compound	space group	method	average Zn-site bond length (12 nearest neighbors) [Å]
Zr3TiZnAl3	Pm	GGA-PBE	2.960
Zn3Al5	No. 10	r²SCAN	2.795